Calculated properties

MACE-MPA-0 (machine-learned potential) predicts that the (0001) surface of alpha-quartz SiO2 (space group P3121) (5.5 Å film) has a surface energy of 2.20 J/m2. In the lab, SiO2 (quartz, P3121) shows a mean surface energy of 0.78 J/m² (powder).